When the (110) face of CaF2-type CoSi<sub>2</sub> (film 5.6 angstroms in thickness) is calculated with PW91 (remark: doubtful: it includes the strain energy of another functional's geometry), the surface energy is 1.63 J/m2.